Calculations on the reaction SiH3Cl* → SiH3* + Cl* on Si-terminated NiSi2(111) precovered with 15.6 Si per nm² (1.15 nm² cell) with rev-vdW-DF2 (remark: this method missed its lab check on clean surfaces' barriers) yield an activation barrier from the adsorbed reactant of 0.71 eV, an energy of the transition state relative to the gas-phase reactant of 0.45 eV and an energy of the transition state less that on the clean surface, both relative to the gas of 0.20 eV. With r²SCAN, we obtain for an O atom (bonded to 1 In and 2 Ga at 1.84 to 2.11 Å) in amorphous In-Ga-Zn-O (In:Ga:Zn = 1:3:6) (quenched structure 8, no defects) (remark: such values missed their lab check; a learned potential made the glass) a quadrupole coupling C_Q of ¹⁷O of 4.80 MHz and a field-gradient asymmetry η of 0.44. With PBEsol, we obtain for Fe in Im-3m (in shear on (112) along [11-1], other stresses relaxed) a stiffness of the softest long-wavelength acoustic wave (at 21% shear strain) of 10.2 GPa. With binary-encounter-Bethe (BEB) theory on G0W0 levels//ωB97X-D3(BJ), we obtain for gaseous WF4Cl2 (name: dichlorotetrafluorotungsten) (remark: not checked against measurements) a total electron-impact ionization cross section at 15 eV of 0.791 Å², a total electron-impact ionization cross section at 20 eV of 3.47 Å², a total electron-impact ionization cross section at 30 eV of 8.25 Å², a total electron-impact ionization cross section at 50 eV of 12.8 Å², a total electron-impact ionization cross section at 70 eV of 14.4 Å² and a total electron-impact ionization cross section at 100 eV of 14.7 Å². Calculations on a Zn atom (bonded to 4 O; 3.51 Å from the defect) at an O vacancy holding two H (charge 0; as two H on metals; the missing O was bonded to 1 In and 3 Zn; nearest metals Zn at 1.8 Å, In at 1.9 Å, Zn at 2.0 Å, Zn at 3.2 Å and Zn at 3.2 Å) in InGaZnO4 in a low-density amorphous state at 4.75 g/cm³ with r²SCAN (remark: not checked against measurements; a learned potential made the glass; includes a lasting rearrangement of the glass; with the core hole its sign may differ) yield an initial-state Zn 1s binding-energy shift (relative to its element's mean in the defect-free film) of -0.23 eV and an initial-state Zn 1s binding-energy shift (relative to the same atom without the defect) of -0.03 eV. With TASK on r²SCAN geometries, we obtain for ZnTe (F-43m) with Al on 6.25% of the Zn sites (1.1×10²¹ cm⁻³) (periodic array of neutral dopants, at the undoped r2SCAN+rVV10 lattice, no spin-orbit coupling) (remark: not checked against measurements) a shift of the valence band edge on doping (aligned at the host's cores) of -0.107 eV, a spectral weight kept by the valence band edge of 97 %, a share of the valence band edge on Al of 0.2 %, a shift of the conduction band edge on doping (aligned at the host's cores) of -0.106 eV, a spectral weight kept by the conduction band edge of 98 % and a share of the conduction band edge on Al of 4.7 %. Calculations on an O atom (bonded to 1 Ga and 3 Zn; 2.75 Å from the defect) at an O vacancy (charge +2; the missing O was bonded to 2 Ga and 1 Zn; nearest metals Zn at 1.6 Å, Ga at 2.2 Å, Ga at 2.6 Å, Zn at 3.2 Å and Ga at 3.3 Å) in amorphous Ga-Zn oxide (Ga:Zn = 1:1) with HSE06 on r²SCAN geometries (remark: such values missed their lab check; a learned potential made the glass; includes a lasting rearrangement of the glass) yield a quadrupole coupling C_Q of ¹⁷O of 1.46 MHz. With r²SCAN+rVV10, we obtain for a free-standing (111) film of 5 cation layers cut from rhombohedral (R3) HfO2 (indexed on a 5.1 × 5.1 × 5.1 Å cell, with 2 × (O replaced by 2 F) on each face per 44 Å² cell, faces named by its polarization as cut) (remark: not checked against measurements; the film left that phase as it relaxed, and what it became depends on the search) a mean bond length of O bound to 4 cations (at the polarization's negative face) of 2.23 Å and a mean Bader charge of O bound to 4 cations (at the polarization's negative face) of -1.35 e. Calculations on inward transport of atomic boron at the NbSi2 (10-12) facet terminated by silicon (boron at 1.0 atoms per nm², moving from its lowest energy minimum at depths up to 2.15 Å to its lowest at depths of 2.15 to 4.3 Å) with BEEF-vdW on rescaled rev-vdW-DF2 geometries (remark: not checked against measurements; a lower minimum on the outer side makes the barrier from there higher; the saddle leads to a state with a displaced host atom; not the effective barrier, as the route passes a lower minimum that would trap the atom) yield an energy of the saddle point relative to the starting site (without zero-point energy) of 1.62 eV. Calculations on gaseous SbH2(OtBu) (name: (tert-butoxo)dihydridoantimony) with binary-encounter-Bethe (BEB) theory on Hartree-Fock orbitals with an ωB97M-V threshold (remark: not checked against measurements) yield a total electron-impact ionization cross section at 70 eV of 16.8 Å², a total electron-impact ionization cross section at 100 eV of 16.3 Å², a total electron-impact ionization cross section at 200 eV of 12.8 Å², a total electron-impact ionization cross section at 500 eV of 7.47 Å² and a total electron-impact ionization cross section at 1000 eV of 4.51 Å². Calculations on Pt incorporated on the Ga sublattice in ordered Ga0.5Al0.5Sb in P-4m2, No. 115 (alloy with ordered site occupancies) with HSE06 (remark: a lower state may be missing) yield an emission width at 300 K (electron capture at charge 0) of 0.19 eV. With binary-encounter-Bethe (BEB) theory on G0W0 levels//ωB97X-D3(BJ), we obtain for gaseous SiMe(OH)3 (name: trihydroxy(methyl)silane) (remark: this method missed its lab check) a peak total electron-impact ionization cross section of 11.7 Å². With HSE06-D3(BJ) on r²SCAN+rVV10 geometries, we obtain for a parallel bilayer of CdCl2 on ZrSe2 midway between AbC AbC and AbC BcA stacking (sites lettered from the bottom, anions in capitals, strained to a common lattice) (remark: not checked against measurements; sensitive to the layer spacing, which this method didn't relax) an energy relative to AbC AbC stacking of 24.75 meV per unit cell. With TASK, we obtain for a V_O–Cl complex near the interface of Al2O3 with As-terminated In0.5Ga0.5As(001) (interface 1 (upper In0.5Ga0.5As(001), As-terminated, against Al2O3) + 1.0 Å into a-Al2O3) (remark: one site in one model; the defect moves or rebonds away from this site; includes a wider rearrangement of the stack; the same calculation in HSE06 missed its lab check) a transition level above valence band of In0.5Ga0.5As (+1/-1) of 0.68 eV. With HSE06//r²SCAN+rVV10, we obtain for NH2/NH-terminated β-Si3N4(10-10) (4.5/4.5 per nm²) after swapping 3.0 NH2 per nm² for F (surface unit cell of 1.32 nm²) a highest occupied level of the slab's upper half (relative to vacuum) of -6.24 eV and a lowest unoccupied level of the slab's upper half (relative to vacuum) of -0.93 eV. Calculations on a C atom (in C5H15N2O3Sn; bonded to 3 H and N; one of 4 alike) of the adsorbed product of the step O-SnMe(NMe2)2* + O3 → O-Sn(NMe2)2(OOOMe)* (earlier: SnMe(NMe2)3 binds at O-H and loses NMe2 as HNMe2) on low-cristobalite SiO2 (101) facet terminated by single silanols at 4.9/nm² (surface coverage 0.61 nm⁻²) with HSE06 ΔSCF on r²SCAN+rVV10 geometries (remark: not checked against measurements; the product may have lower forms) yield a core-level C 1s binding-energy shift (relative to C bonded to 3 H and N in gaseous SnMe(NMe2)3) of 0.57 eV. With RPBE//rev-vdW-DF2, we obtain for Al–N(CH3)2 bond scission in Al(N(CH3)2)3* giving Al(N(CH3)2)2* + N(CH3)2* on Al-terminated NiAl(100) (remark: this method puts whole depositions too far uphill) a reaction energy (each species adsorbed separately) of -0.29 eV. Calculations on the aqueous conversion of [Ce(C6H5O7)(H2O)5]⁺ (dodecahedral, singlet, ligand bound by 1 alcohol O and 2 carboxyl O, protonated at carboxyl O) to [Ce(C6H6O7)(OH)(H2O)3]⁺ (pentagonal bipyramidal, singlet, ligand bound by 1 alcohol O and 2 carboxyl O, protonated at carboxyl O ×2) (balanced by liquid water; ligand, in any protonation state: citrate) with ωB97M-V/SMD//B3LYP-D4 with no outer waters (remark: not checked against measurements) yield a standard Gibbs energy change at 25 °C of 9.2 kJ/mol. Calculations on Cu incorporated on the Y sublattice in bixbyite Y2O3 (charge -1, spin 1/2, on the Y site with 6 O at a mean 2.28 Å, about C1 symmetry, nucleus: Y with 6 O at 2.24 to 2.33 Å, 3.57 Å from the atom with the most spin) with DD-PBE0 on HSE06 geometries yield a net spin on the atom (in its Voronoi cell) of 0.001 electrons. Calculations on interstitial O atom in the vicinity of the a-HfO2/a-InGaZnO4 interface (0.8 Å into the amorphous InGaZnO4 from interface 2, bonded to 1 Hf + 1 In + 1 O at charge +1, bonded to 1 Ga + 2 Hf at charge -2) with r²SCAN (remark: one site in one model; one charge is only metastable; includes a wider rearrangement of the stack; the defect moves or rebonds away from this site; its depth differs with its charge; the same calculation in HSE06 missed its lab check) yield a transition level above valence band of amorphous InGaZnO4 (0/-1) of 2.55 eV. With PBEsol, we obtain for Hf at the coincidence interface between Ru(0001) and β-Si3N4(0001) (areal solute density 1/1.58 nm⁻², commensurate 25:3 surface cells, θ = 30°, ε(Si3N4) = 2.6%, 2.6%) (remark: not checked against measurements; an idealized interface, with no sites tried inside the Si3N4) a segregation energy from a substitutional site in bulk Ru (negative if bound) (most stable site) of -1.90 eV. Calculations on the reaction PH2* + H* → PH* + H2(g) (elimination from an adsorbed fragment; the group's H leaves with the other site's H) at the two atoms of one dimer (Ge-PH2 and Ge-H) on H/Ge(001)-(2×1), H-covered everywhere but the reaction site (surface cell area 2.56 nm²) with HSE06-D3(BJ)//r²SCAN+rVV10 (remark: not checked against measurements) yield an activation barrier of 2.13 eV and an overall barrier (largest rise from any state to a later one, desorption included) of 2.13 eV. Calculations on Na incorporated on the Mg sublattice in B1 MgO (charge 0, spin 1/2, about Cs symmetry, nucleus: O with 6 Mg at 2.08 to 2.12 Å, 2.92 Å from the atom with the most spin) with PBEsol on HSE06 geometries (remark: HSE06, which gave the structure, may spread the hole too far; its structure isn't quite that of the measured centre) yield an isotropic ¹⁷O hyperfine coupling a of -0.51 MHz, an axial ¹⁷O hyperfine coupling b (A∥ = a + 2b) of -3.74 MHz, a quadrupole coupling eQVzz/h of ¹⁷O of -0.47 MHz and a net spin on the atom (in its Voronoi cell) of 0.024 electrons. Calculations on the elementary step *Si3H8 → *SiH3SiH2SiH2 + *H on Si-terminated C54-TiSi2(111) in the presence of 1.7 preadsorbed C6H6 per nm² (1.82 nm² surface supercell) with harmonic transition-state theory on rev-vdW-DF2 (remark: this method missed its lab check on clean surfaces' barriers; an adsorbed state may be short-lived; the saddle is mainly another motion than the bond's breaking; may be too fast, as any rise to the separated fragments isn't counted) yield a log10 of the backward rate constant in s⁻¹ (300 °C, per site at unit coverages) of 8.7. Calculations on gaseous W(CO)5(N2) (name: pentacarbonyl(dinitrogen)tungsten) with G0W0@ωB97X-D3(BJ)//ωB97X-D3(BJ) (remark: not checked against measurements) yield a binding energy of occupied level 7 (counted from the highest, with levels of like energy grouped) of 15.8 eV, a binding energy of occupied level 8 (counted from the highest, with levels of like energy grouped) of 16.0 eV, a binding energy of occupied level 9 (counted from the highest, with levels of like energy grouped) of 16.2 eV, a binding energy of occupied level 10 (counted from the highest, with levels of like energy grouped) of 16.7 eV, a binding energy of occupied level 11 (counted from the highest, with levels of like energy grouped) of 17.0 eV and a binding energy of occupied level 12 (counted from the highest, with levels of like energy grouped) of 18.4 eV. With B3LYP-D4/C-PCM, we obtain for Si-O bond breaking by OH⁻(aq) in SiO2 modeled as a Si(OH)3-OSi(OSiH3)3 cluster (associative attack at 1 molar etchant, with 3 more water molecules included explicitly) (remark: this method missed its lab check) a Gibbs energy rise at 25 °C (between the two points that set ωB97M-V's barrier) of 74.3 kJ/mol. With PBEsol, we obtain for Mn substituting for Ti at the coincidence interface of C54 TiSi2(001) with Ti-terminated TiN(111) (one solute atom per 1.38 nm², matched at 7:19 surface cells, rotated by 4.2°, TiN strained by -3.1% and -3.6%, with a the shortest axis and c the longest) (remark: the same calculation in r2SCAN missed its lab check; an idealized interface, with no sites tried inside the TiN; the host has moments that may be an artifact; the interface was relaxed in a higher electronic state; the conductor would break within itself first) a Rice-Wang change in the work of separation per solute atom (negative if embrittling) (solute on the TiN fracture surface) of 2.24 eV. With LDA, we obtain for Cd-doped wurtzite ZnS with Cd on 50% of cation sites (cell and ions relaxed to zero stress, one Zn24Cd24S48 SQS cell, single ferroelectric domain) (remark: not checked against measurements) a piezoelectric constant d33,f of a clamped film (along c) of 2.68 pm/V. Calculations on an O atom (neighbours Ga at 1.81 Å (which has 4 O), Zn at 1.90 Å (4 O), Zn at 1.90 Å (4 O); 3.13 Å from the defect) at an O vacancy (charge +2; the missing O was bonded to 2 Ga and 2 Zn; nearest metals Ga at 2.1 Å, Zn at 2.2 Å, Ga at 2.4 Å, Ga at 3.5 Å and Zn at 3.5 Å) in non-crystalline Ga-Zn oxide of metal composition Ga:Zn = 2:1 with LAK ΔSCF on r²SCAN geometries (remark: not checked against measurements; a learned potential made the glass; includes a lasting rearrangement of the glass; without the cell's charged background, about 0.2 eV higher per unit of positive charge) yield a core-level O 1s binding-energy shift (relative to its element's mean in the defect-free film) of -0.53 eV. Calculations on a single F-for-O substitution in an amorphous oxide with cation composition In:Ga:Zn = 4:2:3 (O site, first coordination shell in the undefected structure: 3 In at 2.05, 2.10, 2.11 Å) with r²SCAN (remark: a learned potential made the glass; not checked against measurements; one site in one model) yield a Fermi level, counted upwards from the conduction band minimum, at which the ion takes two electrons and parts into a neutral O vacancy and a distant ion (charge +1) of 0.70 eV. With r²SCAN, we obtain for C incorporated on the O sublattice in m-ZrO2 (O sublattice position coordinated by 3 Zr atoms, mean separation 2.09 Å, total spin magnetization 2 μB (charge state +2), 1 μB (charge state +1), metastable state of the +2 defect) (remark: one charge is never the lowest (negative U); the host also self-traps holes; such barriers missed their lab check, and real ones can be far lower) a classical capture barrier from the configuration-coordinate curves (hole capture at charge +1) of 0.31 eV and a Marcus capture barrier (hole capture at charge +1) of 0.32 eV. With r²SCAN, we obtain for an O atom (bonded to 2 In and 2 Zn; 3.70 Å from the defect) at an O vacancy holding one H (charge -1; as H on metal; the missing O was bonded to 1 In and 3 Zn; nearest metals Zn at 1.9 Å, Zn at 2.1 Å, Zn at 2.1 Å, In at 2.2 Å and Zn at 3.1 Å) in non-crystalline In-Zn oxide of metal composition In:Zn = 1:3 (remark: not checked against measurements; a learned potential made the glass; it may ionize in a larger cell; metals trap two of the electrons, and in HSE06 such forms are almost never as stable as charge +1; without the cell's charged background, about 0.2 eV higher per unit of positive charge; with the core hole its sign may differ) an initial-state O 1s binding-energy shift (relative to its element's mean in the defect-free film) of 0.14 eV and an initial-state O 1s binding-energy shift (relative to the same atom without the defect) of 0.02 eV.